At the HSE06 level, a gallium-on-nitrogen antisite (GaN) in GaN (spin magnetic moments of 2 and 3 μB in charge states +2 and +1, respectively) (remark: such values missed their lab check) shows a structural relaxation energy of the q = +2 state from the atomic positions of the q = +1 state of 0.61 eV, a Huang-Rhys parameter for charge state +2, from the relaxed geometry of charge state +1 of 24, an accepting-mode phonon energy ħΩ for charge state +2, along the +2/+1 configuration coordinate of 21 meV, a structural relaxation energy of the q = +1 state from the atomic positions of the q = +2 state of 0.80 eV, a Huang-Rhys parameter for charge state +1, from the relaxed geometry of charge state +2 of 25 and an accepting-mode phonon energy ħΩ for charge state +1, along the +2/+1 configuration coordinate of 28 meV.
At the HISS level, the vacancy–niobium complex (VO–NbHf) in baddeleyite-type HfO2 (O site type: 4 × Hf at mean 2.20 Å, spin polarization 0 μB at q = +1 and 1 μB at q = 0) (remark: such values missed their lab check) shows a structural relaxation energy of the q = +1 state from the atomic positions of the q = 0 state of 0.88 eV, a Huang-Rhys parameter for charge state +1, from the relaxed geometry of charge state 0 of 19, an accepting-mode phonon energy ħΩ for charge state +1, along the +1/0 configuration coordinate of 40 meV, a structural relaxation energy of the q = 0 state from the atomic positions of the q = +1 state of 0.87 eV, a Huang-Rhys parameter for charge state 0, from the relaxed geometry of charge state +1 of 19 and an accepting-mode phonon energy ħΩ for charge state 0, along the +1/0 configuration coordinate of 38 meV.
According to r²SCAN+rVV10 with HSE06 band edges, iron in an interstitial position (Fe_i) in 2H-WSe2 (P63/mmc) (remark: a lower state may be missing; unreliable, as a larger cell changes the relaxation energy greatly) has a Franck–Condon relaxation energy on hole trapping by the 0 charge state of 0.19 eV and a mean phonon energy Eph for capture of a hole by the 0 charge state of 25 meV.
At the DD-r²SCAN level, calcium in an interstitial position (Ca_i) in Si (spin magnetic moments of 0 and 1 μB in charge states +2 and +1, respectively) (remark: such values missed their lab check) shows a structural relaxation energy of the q = +2 state from the atomic positions of the q = +1 state of 0.03 eV, a Huang-Rhys parameter for charge state +2, from the relaxed geometry of charge state +1 of 0.85, an accepting-mode phonon energy ħΩ for charge state +2, along the +2/+1 configuration coordinate of 31 meV, a structural relaxation energy of the q = +1 state from the atomic positions of the q = +2 state of 0.02 eV, a Huang-Rhys parameter for charge state +1, from the relaxed geometry of charge state +2 of 0.77 and an accepting-mode phonon energy ħΩ for charge state +1, along the +2/+1 configuration coordinate of 29 meV.
At the HISS level, Ag on Ga's site in InGaZnO4 (P2/m) (with its cations ordered, net spin 1 μB at charge -1 and 0 μB at charge -2) (remark: such values missed their lab check) shows a structural relaxation energy of the q = -1 state from the atomic positions of the q = -2 state of 1.37 eV, a Huang-Rhys parameter for charge state -1, from the relaxed geometry of charge state -2 of 36, an accepting-mode phonon energy ħΩ for charge state -1, along the -1/-2 configuration coordinate of 34 meV, a structural relaxation energy of the q = -2 state from the atomic positions of the q = -1 state of 1.30 eV, a Huang-Rhys parameter for charge state -2, from the relaxed geometry of charge state -1 of 45 and an accepting-mode phonon energy ħΩ for charge state -2, along the -1/-2 configuration coordinate of 25 meV.
According to r2SCAN, the gallium vacancy (VGa) in beta-Ga2O3 (Ga site type: 4 × O at mean 1.84 Å, spin polarization 3 μB at q = +2 and 2 μB at q = +1) (remark: the same atoms are lower as another defect; the spin is unsure; one charge would lose its carrier to a band; such values missed their lab check) has a structural relaxation energy of the q = +1 state from the atomic positions of the q = +2 state of 1.55 eV.
According to DD-r²SCAN, a chromium atom occupying an indium lattice site (CrIn) in c-In2O3 (6-fold O-coordinated In site, mean distance 2.18 Å, total magnetic moment 2 μB for q = +1 and 3 μB for q = 0, metastable configuration for q = +1) (remark: such values missed their lab check) has a structural relaxation energy of the q = +1 state from the atomic positions of the q = 0 state of 0.91 eV, a Huang-Rhys parameter for charge state +1, from the relaxed geometry of charge state 0 of 16, an accepting-mode phonon energy ħΩ for charge state +1, along the +1/0 configuration coordinate of 53 meV, a structural relaxation energy of the q = 0 state from the atomic positions of the q = +1 state of 0.98 eV, a Huang-Rhys parameter for charge state 0, from the relaxed geometry of charge state +1 of 18 and an accepting-mode phonon energy ħΩ for charge state 0, along the +1/0 configuration coordinate of 51 meV.
At the DD-r²SCAN level, Zr on La's site in hexagonal La2O3 (P-3m1) (net spin 0 μB at charge +1 and 1 μB at charge 0, in a metastable form at charge +1) (remark: such values missed their lab check) shows a structural relaxation energy of the q = +1 state from the atomic positions of the q = 0 state of 1.19 eV, a Huang-Rhys parameter for charge state +1, from the relaxed geometry of charge state 0 of 34, an accepting-mode phonon energy ħΩ for charge state +1, along the +1/0 configuration coordinate of 31 meV and an accepting-mode phonon energy ħΩ for charge state 0, along the +1/0 configuration coordinate of 29 meV.
According to DD-r²SCAN, hydrogen in an interstitial position (H_i) in monoclinic ZrO2 (overall spin moment 1 μB when the defect charge is 0, 0 μB when it is -1, metastable arrangement when it is 0) (remark: one charge is never the lowest (negative U); such values missed their lab check) has a structural relaxation energy of the q = 0 state from the atomic positions of the q = -1 state of 1.67 eV, a Huang-Rhys parameter for charge state 0, from the relaxed geometry of charge state -1 of 41, an accepting-mode phonon energy ħΩ for charge state 0, along the 0/-1 configuration coordinate of 37 meV, a structural relaxation energy of the q = -1 state from the atomic positions of the q = 0 state of 1.99 eV, a Huang-Rhys parameter for charge state -1, from the relaxed geometry of charge state 0 of 38 and an accepting-mode phonon energy ħΩ for charge state -1, along the 0/-1 configuration coordinate of 49 meV.
According to HSE06, interstitial Si in β-Si3N4 (P63/m) (net spin 1 μB at charge +1 and 0 μB at charge 0) (remark: the spin is unsure; such values missed their lab check) has a structural relaxation energy of the q = +1 state from the atomic positions of the q = 0 state of 1.18 eV, a Huang-Rhys parameter for charge state +1, from the relaxed geometry of charge state 0 of 30, an accepting-mode phonon energy ħΩ for charge state +1, along the +1/0 configuration coordinate of 34 meV, a structural relaxation energy of the q = 0 state from the atomic positions of the q = +1 state of 0.75 eV, a Huang-Rhys parameter for charge state 0, from the relaxed geometry of charge state +1 of 16 and an accepting-mode phonon energy ħΩ for charge state 0, along the +1/0 configuration coordinate of 39 meV.
According to HISS, the hydrogen–magnesium complex (H_i–Mg_Si) in low quartz (SiO2) (spin magnetic moments of 1 and 0 μB in charge states 0 and -1, respectively) (remark: such values missed their lab check) has a structural relaxation energy of the q = 0 state from the atomic positions of the q = -1 state of 1.39 eV and a structural relaxation energy of the q = -1 state from the atomic positions of the q = 0 state of 1.88 eV.
At the HISS level, ruthenium in an interstitial position (Ru_i) in alpha-Al2O3 (R-3c) (spin magnetic moments of 2 and 1 μB in charge states 0 and -1, respectively) (remark: the spin is unsure; a lower electronic state was found; one charge is never the lowest (negative U); such values missed their lab check) shows a structural relaxation energy of the q = 0 state from the atomic positions of the q = -1 state of 2.60 eV.